clean (111) surface of Cu2O, Si atom (in C3H7Cl2Si; bonded to C and 2 Cl, and to O of the surface) of reacted Si(nPr)Cl3 (split into C3H7Cl2Si (on Cu and O) and Cl (on Cu)), adsorbed at an areal density of 0.81/nm² | r²SCAN ΔSCF on r²SCAN+rVV10 geometries (remark: not checked against measurements; another termination may be more stable; the surface is metastable, as it has a lower form; includes a rearrangement of the slab; other products may be lower) | initial-state part of the Si 2p3/2 shift (relative to Si bonded to C and 3 Cl in gaseous Si(nPr)Cl3): 0.58 eV